Task: estimate the WC result for BaPt2In (space group No. 194) (remark: doubtful).
Answer: N(E) within ~0.4 eV of EF 0.407 states/eV per atom